Simulation summary

| Formula | Symmetry | Case | Theory | Result | measured |
|---|---|---|---|---|---|
| MoRu | P6̄m2, #187 | -3.6% biaxial strain in the (0001) plane, other dimensions held | PBE | lowest zone-center optical phonon frequency (negative if imaginary) 147.0 cm-1 | - |
| GeSi3 | P-4m2 | - | PBEsol | lowest zone-center optical phonon frequency (negative if imaginary) 113.9 cm-1 | - |
| AgAl | Pmmn, #59 | +1.2% biaxial strain in the (010) plane | PBE | lowest zone-center optical phonon frequency (negative if imaginary) 92.24 cm-1 | - |
| cubic SrTiO₃ | Pm3̄m, #221 | -1% uniaxial strain along [110] | r2SCAN+rVV10 | lowest zone-center optical phonon frequency (negative if imaginary) -70.84 cm-1 | - |
| Au₄InBi | P6̄m2, #187 | - | PET-OMat-S (machine-learned potential) | lowest zone-center optical phonon frequency (negative if imaginary) -27.47 cm-1 | - |
| MgHgSeTe | P3m1, #156 | - | SevenNet-0 (machine-learned potential) | lowest zone-center optical phonon frequency (negative if imaginary) 33.99 cm-1 | - |
| GaRu3C | Pm-3m | - | PBE | lowest zone-center optical phonon frequency (negative if imaginary) -66.99 cm-1 | - |
| wurtzite AlSb | P63mc | +1% biaxial strain in the (11-20) plane | PBEsol | lowest zone-center optical phonon frequency (negative if imaginary) 45.76 cm-1 | - |
| hexagonal Na₃Sb | - | - | PBEsol | lowest zone-center optical phonon frequency (negative if imaginary) 46.07 cm-1 | - |
| YSc₂N₃ | C2/m, #12 | - | LDA | lowest zone-center optical phonon frequency (negative if imaginary) 175.5 cm-1 | - |
| wurtzite GaSb | P6₃mc, #186 | - | PBEsol | lowest zone-center optical phonon frequency (negative if imaginary) 33.99 cm-1 | - |
| Zn₆SeTe₅ | Cm, #8 | - | PET-MAD-S 1.6 (machine-learned potential) | lowest zone-center optical phonon frequency (negative if imaginary) 46.14 cm-1 | - |
| HgSiN2 | P3m1 | - | PBE | lowest zone-center optical phonon frequency (negative if imaginary) 70.54 cm-1 | - |
| BaAgBi | P63/mmc | at 0.5 GPa | optB88-vdW | lowest zone-center optical phonon frequency (negative if imaginary) 11.86 cm-1 | - |
| PbMg₂Se₃ | P3̄m1, #164 | - | PET-OMat-S (machine-learned potential) | lowest zone-center optical phonon frequency (negative if imaginary) 55.42 cm-1 | - |
| K₂TaNbO₆ | P4/mmm, #123 | +1.2% shear strain between [100] and [001] | PBEsol | lowest zone-center optical phonon frequency (negative if imaginary) -172.2 cm-1; average high-frequency dielectric constant 6.021; orientationally averaged refractive index in the long-wavelength limit 2.454 | KTa0.5Nb0.5O3 (alloy): refractive index = 2.275 (film, at 488 nm) |